{"formula": "low-density amorphous structure of InGaZnO4 at 4.75 grams per cubic centimetre", "case": "In atom (neighbours O at 2.04, 2.11, 2.13, 2.16 and 2.20 Å; nearest metal In at 3.18 Å), defect-free quenched configuration #6", "xc": "r2SCAN meta-GGA", "remark": "not checked against measurements; a learned potential made the glass", "initial-state In 1s binding-energy shift (relative to its element's mean in the defect-free film) [eV]": -0.06}